Simulation summary

With r²SCAN+rVV10, we obtain for a 180° domain wall on the (100) plane of Pca2_1 ZrO2 (with the tetragonal pattern reversed and the polar layers in register, strained across the polar axis by 0% along a and +1.5% along b) (remark: not checked against measurements) a domain-wall energy of 262.5 mJ/m², a domain-wall propagation barrier for one step of the whole wall, O crossing the cation plane of 19.0 mJ/m², a field that removes the barrier for the whole wall to move at 0 K (with oxygen crossing the cation plane) of 2.1 MV/cm, a change in polarization across the wall, with oxygen crossing the cation plane of 134.4 μC/cm² and an expansion normal to the domain wall of -7 pm.